{"formula": "M'-TaYO4(010)", "sg": "P2/c, monoclinic", "case": "t_film = 5.5 Å", "xc": "DFT-LDA", "ionization energy [eV]": 7.84}
{"formula": "Te2Se(100)", "sg": "C2, monoclinic", "case": "t_film = 14.4 Å", "xc": "LDA+SOC", "ionization energy [eV]": 4.78}
{"formula": "monoclinic AlGaO3(100)", "sg": "C2/m, monoclinic", "case": "t_film = 17.5 Å", "xc": "HSE06@PBE", "ionization energy [eV]": 8.18}
{"formula": "SnSSe", "sg": "P3m1", "case": "sheet, 4 layers", "xc": "PBE+D3", "ionization energy [eV]": 6.29}
{"formula": "NbLiO3", "case": "thin film exposing the (0001) face, ≈9 Å thick, Li → K substitution at the outermost Li sites", "xc": "HSE06@PBE", "ionization energy [eV]": 4.51}
{"formula": "In5AlTe3Se3", "case": "nanosheet", "xc": "GGA-PBEsol", "remark": "doubtful", "ionization energy [eV]": 5.44}
{"formula": "SnZrHfSe2S4", "case": "nanosheet", "xc": "HSEsol", "remark": "doubtful", "ionization energy [eV]": 6.60}
{"formula": "CdBa2As2(100)", "sg": "Cmc2_1, orthorhombic", "case": "t_film = 6.8 Å", "xc": "HSE06@PBE", "ionization energy [eV]": 3.82}
{"formula": "Sn3CGe2(11-20)", "sg": "P3m1, trigonal", "case": "t_film = 8.3 Å", "xc": "PBE+rVV10L", "ionization energy [eV]": 4.33}
{"formula": "YTlS2(11-20)", "sg": "R-3m, rhombohedral", "case": "t_film = 5.9 Å", "xc": "vdW-DF-C09", "ionization energy [eV]": 4.00}
{"formula": "TeSe", "sg": "C2", "case": "(100) surface, 22.3 Å film", "xc": "MS2", "ionization energy [eV]": 5.23}
{"formula": "TlGaTe2", "sg": "I4/mcm", "case": "(100) surface, 4.2 Å film", "xc": "DFT-LDA", "ionization energy [eV]": 5.35}
{"formula": "SnGeCr2Te6", "case": "nanosheet", "xc": "GGA-PBEsol", "remark": "doubtful", "ionization energy [eV]": 4.92}
{"formula": "Li4SSe(11-20)", "sg": "R-3m, rhombohedral", "case": "t_film = 6.2 Å", "xc": "HSE", "ionization energy [eV]": 5.91}
{"formula": "BiSb(010)", "sg": "P2_1/m, monoclinic", "case": "t_film = 6.7 Å", "xc": "GGA-PBE", "ionization energy [eV]": 4.51}
{"formula": "ScKO2(11-20)", "sg": "R-3m, rhombohedral", "case": "t_film = 7.9 Å", "xc": "GGA-PBEsol", "ionization energy [eV]": 3.47}